At the r²SCAN level, the (100) face of ZrMoN (No. 129) (film 6.4 angstroms in thickness) shows a mean nearest-neighbour (NN) spacing of 2.135 angstrom, a film thickness measured between the outermost atomic centers of 4.815 angstrom and a minimum nearest-neighbour distance of 2.054 angstrom. At the PBEsol level, the (100) face of orthorhombic CrB (film 8.7 angstroms in thickness) shows a mean nearest-neighbour (NN) spacing of 1.931 angstrom, a film thickness measured between the outermost atomic centers of 7.214 angstrom and a minimum nearest-neighbour distance of 1.726 angstrom. At the PBEsol level, the (101̄0) face of CrPdP (No. 189) (film 10.9 angstroms in thickness) shows a mean nearest-neighbour (NN) spacing of 2.382 angstrom, a film thickness measured between the outermost atomic centers of 9.427 angstrom and a minimum nearest-neighbour distance of 2.315 angstrom. At the PBEsol level, a (112̄0) surface slab of AlB₂ (around 8 angstroms thick, outermost aluminum swapped out for scandium) shows a mean nearest-neighbour (NN) spacing of 1.899 angstrom, a thickness t measured between outermost atomic centres of 6.450 angstrom and a minimum distance d_min from a substitution site to any atom in the rest of the slab of 2.435 angstrom. At the r²SCAN level, the (100) surface of Zr2Al3 (Fdd2) (4.8 Å film) shows a mean nearest-neighbour (NN) spacing of 2.704 angstrom, a film thickness measured between the outermost atomic centers of 3.540 angstrom and a minimum nearest-neighbour distance of 2.614 angstrom. According to HSE06, the (100) face of Li₂CdSiS₄ (No. 82) (film 5.6 angstroms in thickness) has a mean nearest-neighbour (NN) spacing of 2.218 angstrom, a film thickness measured between the outermost atomic centers of 4.031 angstrom and a minimum nearest-neighbour distance of 2.087 angstrom. At the HSE06 level, the (010) face of Y₂SSe₂ (No. 71) (film 5.6 angstroms in thickness) shows a mean nearest-neighbour (NN) spacing of 2.735 angstrom, a film thickness measured between the outermost atomic centers of 3.153 angstrom and a minimum nearest-neighbour distance of 2.722 angstrom. At the r²SCAN level, the (010) surface of Co7Ga3 (C2/m) (6.0 Å film) shows a mean nearest-neighbour (NN) spacing of 2.412 angstrom, a film thickness measured between the outermost atomic centers of 4.332 angstrom and a minimum nearest-neighbour distance of 2.351 angstrom. At the r²SCAN level, the (010) surface of Nb5Ge (Cmmm) (6.8 Å film) shows a mean nearest-neighbour (NN) spacing of 2.783 angstrom, a film thickness measured between the outermost atomic centers of 4.356 angstrom and a minimum nearest-neighbour distance of 2.779 angstrom. According to PBEsol, the (100) face of TaFe₂Pt (No. 119) (film 5.6 angstroms in thickness) has a mean nearest-neighbour (NN) spacing of 2.581 angstrom, a film thickness measured between the outermost atomic centers of 3.703 angstrom and a minimum nearest-neighbour distance of 2.524 angstrom. According to HSE06, the (112̄0) face of Na₄CdAs₂ (No. 166) (film 7.7 angstroms in thickness) has a mean nearest-neighbour (NN) spacing of 2.717 angstrom, a film thickness measured between the outermost atomic centers of 5.473 angstrom and a minimum nearest-neighbour distance of 2.480 angstrom. At the r²SCAN level, the (110) surface of Mn3Ni2 (P4/mmm) (7.8 Å film) shows a mean nearest-neighbour (NN) spacing of 2.483 angstrom, a film thickness measured between the outermost atomic centers of 6.312 angstrom and a minimum nearest-neighbour distance of 2.394 angstrom. At the PBEsol level, the (010) face of Fe₃Al₂ (No. 43) (film 9.2 angstroms in thickness) shows a mean nearest-neighbour (NN) spacing of 2.381 angstrom, a film thickness measured between the outermost atomic centers of 7.724 angstrom and a minimum nearest-neighbour distance of 2.246 angstrom. According to r²SCAN, the (100) surface of SrCa2Pd2 (P4/mbm) (3.9 Å film) has a mean nearest-neighbour (NN) spacing of 2.756 angstrom, a film thickness measured between the outermost atomic centers of 3.360 angstrom and a minimum nearest-neighbour distance of 2.561 angstrom. At the r²SCAN level, the (010) surface of NbRuP (Pnma) (7.4 Å film) shows a mean nearest-neighbour (NN) spacing of 2.417 angstrom, a film thickness measured between the outermost atomic centers of 5.719 angstrom and a minimum nearest-neighbour distance of 2.275 angstrom. According to r²SCAN, the (110) face of AgCu₃ (No. 123) (film 7.6 angstroms in thickness) has a mean nearest-neighbour (NN) spacing of 2.490 angstrom, a film thickness measured between the outermost atomic centers of 6.076 angstrom and a minimum nearest-neighbour distance of 2.415 angstrom. At the PBEsol level, the (101̄1) face of MgIn₆Sn₂ (No. 164) (film 8.2 angstroms in thickness) shows a mean nearest-neighbour (NN) spacing of 3.057 angstrom, a film thickness measured between the outermost atomic centers of 6.947 angstrom and a minimum nearest-neighbour distance of 3.005 angstrom. According to r²SCAN, the (110) face of WRu₂Zn (No. 123) (film 6.5 angstroms in thickness) has a mean nearest-neighbour (NN) spacing of 2.576 angstrom, a film thickness measured between the outermost atomic centers of 4.905 angstrom and a minimum nearest-neighbour distance of 2.541 angstrom. According to r²SCAN, the (001) face of TaNb₁₁ (No. 71) (film 14.8 angstroms in thickness) has a mean nearest-neighbour (NN) spacing of 2.796 angstrom, a film thickness measured between the outermost atomic centers of 12.90 angstrom and a minimum nearest-neighbour distance of 2.739 angstrom. According to PBEsol, the (10-11) surface of Eu2O2S (P-3m1) (11.9 Å film) has a mean nearest-neighbour (NN) spacing of 2.337 angstrom, a film thickness measured between the outermost atomic centers of 10.71 angstrom and a minimum nearest-neighbour distance of 2.121 angstrom. According to PBEsol, a (110) film of HfIrSn (about 9 Å thick, with Pt for the outermost Ir) has a mean nearest-neighbour (NN) spacing of 2.650 angstrom, a thickness t measured between outermost atomic centres of 7.004 angstrom and a minimum distance d_min from a substitution site to any atom in the rest of the slab of 2.629 angstrom. According to r²SCAN, the (112̄0) face of Y₂AuCuSi₂ (No. 187) (film 8.3 angstroms in thickness) has a mean nearest-neighbour (NN) spacing of 2.554 angstrom, a film thickness measured between the outermost atomic centers of 6.693 angstrom and a minimum nearest-neighbour distance of 2.352 angstrom. According to PBEsol, the (010) face of ordered Zr₀.₅Ti₀.₅O₂ (No. 13) (film 15.4 angstroms in thickness) has a mean nearest-neighbour (NN) spacing of 1.912 angstrom, a film thickness measured between the outermost atomic centers of 14.71 angstrom and a minimum nearest-neighbour distance of 1.818 angstrom. At the r²SCAN level, the (100) surface of HfNiGe2 (Pmn21) (3.9 Å film) shows a mean nearest-neighbour (NN) spacing of 2.400 angstrom, a film thickness measured between the outermost atomic centers of 2.761 angstrom and a minimum nearest-neighbour distance of 2.334 angstrom. According to PBEsol, the (112̄0) face of InSnSb (No. 186) (film 6.4 angstroms in thickness) has a mean nearest-neighbour (NN) spacing of 2.927 angstrom, a film thickness measured between the outermost atomic centers of 4.604 angstrom and a minimum nearest-neighbour distance of 2.875 angstrom. At the r²SCAN level, the (101̄0) face of MoPt₅ (No. 189) (film 8.3 angstroms in thickness) shows a mean nearest-neighbour (NN) spacing of 2.686 angstrom, a film thickness measured between the outermost atomic centers of 6.762 angstrom and a minimum nearest-neighbour distance of 2.652 angstrom. At the PBEsol level, the (101̄0) face of Nb₂CoNi₃ (No. 194) (film 12.3 angstroms in thickness) shows a mean nearest-neighbour (NN) spacing of 2.452 angstrom, a film thickness measured between the outermost atomic centers of 11.00 angstrom and a minimum nearest-neighbour distance of 2.275 angstrom. At the PBEsol level, the (101̄0) face of CaCuBi (No. 186) (film 8.0 angstroms in thickness) shows a mean nearest-neighbour (NN) spacing of 2.722 angstrom, a film thickness measured between the outermost atomic centers of 6.827 angstrom and a minimum nearest-neighbour distance of 2.576 angstrom. According to PBEsol, the (11-20) surface of AgInTe2 (P3m1) (9.1 Å film) has a mean nearest-neighbour (NN) spacing of 2.730 angstrom, a film thickness measured between the outermost atomic centers of 7.956 angstrom and a minimum nearest-neighbour distance of 2.662 angstrom. At the r²SCAN level, the (100) face of LaRh₂P₂ (No. 139) (film 4.1 angstroms in thickness) shows a mean nearest-neighbour (NN) spacing of 2.494 angstrom, a film thickness measured between the outermost atomic centers of 2.356 angstrom and a minimum nearest-neighbour distance of 2.329 angstrom. According to r²SCAN, the (112̄0) face of Sc₄Au₂CuGa (No. 166) (film 11.7 angstroms in thickness) has a mean nearest-neighbour (NN) spacing of 2.800 angstrom, a film thickness measured between the outermost atomic centers of 9.977 angstrom and a minimum nearest-neighbour distance of 2.699 angstrom. According to r²SCAN, the (101̄0) face of VGaO₃ (No. 194) (film 8.2 angstroms in thickness) has a mean nearest-neighbour (NN) spacing of 1.902 angstrom, a film thickness measured between the outermost atomic centers of 7.433 angstrom and a minimum nearest-neighbour distance of 1.786 angstrom.